YMgFeCo3 (R3m) | DFT-r2SCAN | E_form -0.06 eV/atom
palmierite-type Ba3Nb2O8 (R-3m) | G0W0 from r²SCAN, before the exciton | calculated QP gap Eg (G₀W₀, no e–h interaction) 6.71 eV
Ni3HfH (Pm-3m) | DFT-r2SCAN | theoretical density 11.09 g/cm^3 | formation energy with respect to competing phases 180 meV atom⁻¹ | cohesive energy 4.76 eV/atom | density of states at the Fermi level 0.94 per eV per atom
NbScMg2O6 (R3) | DFT-r2SCAN | B0 168 GPa
Zr3Se5 (P-1), nonmagnetic calculation | r²SCAN+rVV10 | V/N 24.3 Å³ per atom
IrIn2 (Fm-3m) | DFT-r2SCAN | B0 121 GPa
Nb2Zn2Te5 (P1) | r²SCAN+rVV10 | largest atomic magnetic moment 1.06 μB | magnetization 0.00 T | magnitude of the spin polarization at the Fermi level 2 % | energy advantage of parallel spin alignment over the best alternative arrangement -42 meV per magnetic atom
Hf3TmO3N3 (I213) | DFT-r2SCAN | theoretical density 10.13 g/cm^3 | formation energy with respect to competing phases 49 meV atom⁻¹
SnLu2O4 (R-3) | r²SCAN+rVV10 | theoretical density 7.98 g/cm^3 | formation energy with respect to competing phases 74 meV atom⁻¹ | cohesive energy 6.59 eV/atom
WPtCl6 (P-1) | HSE06+D3 | calculated direct band gap 1.21 eV | theoretical density 5.50 g/cm^3
Y2ScBi2Te (P63/mmc) | DFT-r2SCAN | net magnetic moment μ 0.00 μB per atom
Al6Ni2O11 (P-3) | r²SCAN+U | B0 237 GPa
Au6CaSr8O12 (C2/m) | DFT-r2SCAN | V/N 18.2 Å³ per atom
Al6Co5Mn (Cmmm), (132) surface plane | DFT-r2SCAN | electron work function 4.72 eV
KFe2Ge3O11H3 (P63/m) | r²SCAN+U | net magnetic moment μ 0.00 μB per atom
CuYO2 (P4/mmm) | DFT-r2SCAN | theoretical density 6.50 g/cm^3 | formation energy with respect to competing phases 400 meV atom⁻¹ | cohesive energy 5.64 eV/atom | density of states at the Fermi level 0.22 per eV per atom
ScMnInBi3 (R3m) | r²SCAN+rVV10 | largest atomic magnetic moment 4.28 μB | magnetization 0.28 T | magnitude of the spin polarization at the Fermi level 58 % | energy advantage of parallel spin alignment over the best alternative arrangement 11 meV per magnetic atom
MnCu3La3O7 (R3m) | r²SCAN+U | theoretical density 5.30 g/cm^3
Bi2Ba6O11 (P1), nonmagnetic calculation | DFT-r2SCAN | theoretical density 6.66 g/cm^3 | cohesive energy 4.83 eV/atom
BaGeP3 (Cmcm) | DFT-r2SCAN | net magnetic moment μ 0.00 μB per atom
SnTl4S3 (P21/c) | r²SCAN+rVV10 | B0 22 GPa
Cu2Mo2S5 (C2/m) | r²SCAN+rVV10 | net magnetic moment μ 0.00 μB per atom
CoNiMgCuSe4 (Cmm2) | r²SCAN+rVV10 | net magnetic moment μ 0.08 μB per atom
RuCaO5 (P-1) | DFT-r2SCAN | net magnetic moment μ 0.00 μB per atom
InV2Ta (F-43m) | DFT-r2SCAN | V/N 16.9 Å³ per atom
MoFe2O4 (C2/m) | r²SCAN+U | magnetisation with non-collinear order allowed 0.09 T | net magnetization per magnetic atom after relaxation of the spin directions 0.20 μB
FeY2Li2S5 (Cm) | DFT-r2SCAN | theoretical density 3.36 g/cm^3 | formation energy with respect to competing phases 22 meV atom⁻¹ | cohesive energy 4.87 eV/atom
InAgF4 (R-3m) | DFT-r2SCAN | G 19 GPa | elastic modulus (E) 54 GPa
Ga2Cu3P4 (P3m1) | r²SCAN+rVV10 | net magnetic moment μ 0.00 μB per atom
Cr2La3N6 (I4/mmm), double counting: following, bands: r2scan, kelvin: 600 | r²SCAN+DMFT at 600 K, paramagnetic | DMFT gap in the paramagnetic phase 0.0 eV | mass enhancement m*/m from DFT+DMFT 1.50 | electronic specific heat coefficient γ per formula unit from dynamical mean-field theory 26.7 mJ/(mol K²) | largest persistent on-site moment along one axis in the paramagnetic DMFT solution 0.70 μB | maximum instantaneous local moment along a single axis (DMFT) 1.94 μB
Fe11O16 (P63mc) | r²SCAN+U | net magnetic moment μ 0.52 μB per atom
Cs6GaBi3 (P21/m) | r²SCAN+rVV10 | net magnetic moment μ 0.00 μB per atom